Calculations on hexagonal CaCdOTe [P63mc] with r2SCAN (remark: without LO-TO splitting) yield a highest Γ-point phonon frequency of 524 1/cm.